Calculated properties

Calculations on the gas-phase dissociative electron attachment e⁻ + TiCl(OEt) → Ti(OEt) + Cl⁻ with CCSD(T)//ωB97X-D3(BJ) (remark: not checked against measurements; a ground state's spin is unsure) yield a 0 K thermochemical limit for the reaction of 1.93 eV.